Sc5Pd4Zn [P4/mmm], (110) slab, 6.9 Å thick film | r2SCAN+rVV10 (remark: doubtful: it includes the strain energy of another functional's geometry) | surface energy: 1.53 J/m²
Mo2Ru5 [R-3m], (11-20) slab, 6.7 Å thick film | r2SCAN | surface energy: 2.76 J/m²
2H-YCuO2, (11-20) slab, 5.3 Å thick film | HISS (remark: doubtful: it includes the strain energy of another functional's geometry) | surface energy: 1.21 J/m²
Ti6In2O [P-3m1], (10-10) slab, 10.2 Å thick film | LDA (remark: doubtful: it includes the strain energy of another functional's geometry) | surface energy: 1.93 J/m²
Nb4ZnSi [P4/mcc], (101) slab, 3.9 Å thick film | HSE06 (remark: doubtful: it includes the strain energy of another functional's geometry) | surface energy: 2.24 J/m²
Co3Pt2NiSi3 [P3m1], (11-20) slab, 5.7 Å thick film | r2SCAN (remark: doubtful) | surface energy: 1.79 J/m²
Y2PtIn [P4/mmm], (110) slab, 5.0 Å thick film | rMS-RPBEl (remark: doubtful: it includes the strain energy of another functional's geometry) | surface energy: 0.90 J/m²
RhZn8 [I4/mmm], (100) slab, 8.2 Å thick film | r2SCAN | surface energy: 1.06 J/m²
Sn2GeSiO8 [Imm2], (100) surface, 9.7 Å film | MS-PBEl (remark: doubtful: it includes the strain energy of another functional's geometry) | surface energy: 0.84 J/m²
CuInS2 [Pna2_1], (010) slab, 11.6 Å thick film | r2SCAN+D3(BJ) | surface energy: 0.66 J/m²
Nb2W2Mo3 [C2/m], (100) slab, 14.9 Å thick film | OFR2 (remark: doubtful: it includes the strain energy of another functional's geometry) | surface energy: 3.28 J/m²
Au2SnSb [R3m], (11-20) slab, 8.3 Å thick film | HISS+SOC (remark: doubtful: it includes the strain energy of another functional's geometry) | surface energy: 0.35 J/m²
RbNiBr3 [P6_3/mmc], (10-10) slab, 6.3 Å thick film | HSE06 (remark: not the ground state) | surface energy: 0.08 J/m²
MgCu2SiS4 [I-42m], (100) slab, 8.1 Å thick film | PET-OMAD-S (machine-learned potential) | surface energy: 1.02 J/m²
CoCu2 [P-6m2], (11-20) slab, 7.4 Å thick film | r2SCAN+rVV10 (remark: doubtful: it includes the strain energy of another functional's geometry) | surface energy: 2.33 J/m²
W4Mo [I4/m], (100) surface, 3.5 Å film | r2SCAN | surface energy: 3.62 J/m²
W2IrRh [P4/mmm], (110) surface, 5.8 Å film | PBEsol | surface energy: 3.67 J/m²
InGa2BAs4 [R3m], (11-20) slab, 5.9 Å thick film | HSE03 (remark: doubtful: it includes the strain energy of another functional's geometry) | surface energy: 0.41 J/m²
Ca3PbH2 [Cmcm], (110) slab, 13.9 Å thick film | LDA (remark: doubtful: it includes the strain energy of another functional's geometry) | surface energy: 0.92 J/m²
TaIr5 [Cmmm], (010) surface, 17.4 Å film | HSE06 (remark: doubtful: it includes the strain energy of another functional's geometry) | surface energy: 3.04 J/m²
MgSO4 [I-4], (100) slab, 5.2 Å thick film | MS-PBEl (remark: doubtful: it includes the strain energy of another functional's geometry) | surface energy: 0.29 J/m²
In2Te [P-3m1], (0001) slab, 16.6 Å thick film | r2SCAN+SOC | surface energy: 0.31 J/m²
PtNi2Cu5 [I4/mmm], (100) slab, 7.2 Å thick film | r2SCAN | surface energy: 2.01 J/m²
TaNiSi [P-62m], (10-10) slab, 10.6 Å thick film | BEEF-vdW (remark: doubtful: it includes the strain energy of another functional's geometry) | surface energy: 2.83 J/m²